Calculated properties

Tb₂Ta₃Si₄ in P2₁/c, No. 14
functional: DFT (r2SCAN)
volume: 17.8 A^3/atom

HfZr₂O in C2/c, No. 15, (001)-oriented surface
functional: DFT (r2SCAN)
γ_surf: 1.94 J/m^2

Mg7Ag2 in P-3m1
functional: r2SCAN, harmonic
min ω_opt(Γ) (r2SCAN, < 0 if imaginary): 47 cm⁻¹
r2SCAN wavenumber of the highest optical mode at Γ excluding the non-analytical term: 285 cm⁻¹
lowest cell-doubling phonon frequency (r2SCAN, negative if imaginary): 21 cm⁻¹
largest-magnitude imaginary frequency in the r2SCAN phonon spectrum (shown as negative, 0 if none): 0 cm⁻¹
phonon cutoff frequency from r2SCAN: 303 cm⁻¹
mean phonon wavenumber at the r²SCAN level: 168 cm⁻¹

2H delafossite CuCoO₂
functional: DFT-PBEsol
rigidity modulus: 72 GPa
modulus of elasticity in tension: 193 GPa

Sb₃AsS₆ in R3m, No. 160
functional: hybrid DFT (HSE06)
calculated bandgap energy: 0.62 eV

Y2Zn5Si in P21/m
functional: r2SCAN+rVV10
total magnetic moment per atom: 0.00 μB per atom

Al7BN8 in Cm, interstitial Co
functional: r2SCAN, against HSE06's band edges
donor depth below Ec: 2.48 eV
trap depth of the deepest defect level, relative to the nearest band edge: 2.48 eV
energy of the defect's acceptor level (E_VBM = 0): 4.22 eV

BiSbSe₃ in Pnma, No. 62
functional: HSE06+D3
calculated smallest valence-to-conduction band separation at the same k-point: 1.27 eV
calculated band gap with SOC: 0.86 eV
volumetric mass density: 7.25 g cm⁻³
signed distance to the hull of all other phases (positive above): -2 meV per atom

β-Tl3VO4 in Imm2, (010) surface
functional: DFT (r2SCAN)
remark: on (010), nearest to O and Tl
r²SCAN barrier height Eb for dissociative chemisorption of gaseous H₂: 0.77 eV
transition-state energy ETS for dissociative adsorption of H₂ (r²SCAN): 0.77 eV
r2SCAN dissociative adsorption energy of H₂ (adjacent fragments): 0.74 eV

CaSiSbP in I2₁2₁2₁, No. 24, neutral Si vacancy defect (Vac_Si)
functional: DFT (r2SCAN)
vacancy-induced change in total magnetic moment: 0.00 Bohr magnetons

FeRh₅Ga₄ in P4/mmm, No. 123, (203)-oriented surface
functional: DFT (r2SCAN)
γ_surf: 2.05 J/m^2

Ti₃Ni₂₀B₆ in Fm3̄m, No. 225, (111)-oriented surface, spin polarisation off
functional: DFT (r2SCAN)
work function: 4.70 eV

GaV3O9 in C2/c
functional: r2SCAN+U
calculated bandgap energy: 2.85 eV

Zr2BeAs in P21/m, (111) surface
functional: DFT (r2SCAN)
γ_surf: 1.79 J/m^2

Ag₃SbSe₂S₂ in C2, No. 5
functional: hybrid DFT (HSE06)
calculated smallest valence-to-conduction band separation at the same k-point: 1.07 eV
calculated band gap with SOC: 1.06 eV

ZrAsSe in Immm, No. 71, neutral Se vacancy defect (Vac_Se), Se-rich
functional: r2SCAN+rVV10
E_form: 2.94 eV

MgIn₂SiN₄ in I4̄2m, No. 121
functional: hybrid DFT (HSE06)
calculated smallest valence-to-conduction band separation at the same k-point: 2.61 eV
calculated band gap with SOC: 2.46 eV

FeGaAl in Pmmm, No. 47
functional: r2SCAN, from the Fermi surface
⟨ωp⟩: 1.89 eV

Zn₄TeSe₃ in P4̄3m, No. 215
functional: DD-r2SCANH with spin-orbit coupling
energy by which the lowest direct gap exceeds the band gap with the DD-r2SCANH functional: 0.00 eV

rock salt barium telluride
functional: DFT (r2SCAN)
formation energy: -2.12 eV per atom
measured: formation enthalpy = -266 kJ/mol, or -1.38 eV/atom (NaCl type (B1), 298 K)

beta-iron(II) molybdate
functional: a learned potential, on slabs that it relaxed and DFT didn't
weighted surface energy ⟨γ⟩ from the Wulff construction (slabs optimised with an ML potential, not with DFT): 0.45 J/m^2
percentage area of the dominant form in the equilibrium habit, from slabs optimised with a machine-learned interatomic potential and not DFT: 64 %
flatness of the equilibrium crystal shape from slabs relaxed with a machine-learning potential rather than DFT: 1.02
equilibrium morphology elongation (slabs optimised with an ML potential, not with DFT): 1.39
Wulff particle sphericity Ψ (surface slabs relaxed by a machine-learning force field, not DFT): 0.86

AcAlO₃ in Pm3̄m, No. 221, start: r²SCAN
functional: GW (G0W0@r2SCAN)
calculated bandgap energy: 6.24 eV

MnCo₅Ge₃ in P6₃/mcm, No. 193, (101̄0)-oriented surface
functional: RPBE
H adsorption energy (RPBE): -0.44 eV
RPBE adsorption energy of OH: 0.19 eV
RPBE ΔΔE_ads (H − OH): -0.62 eV

germanium arsenide in C2/m, No. 12
functional: DFT (r2SCAN)
volume: 25.8 A^3/atom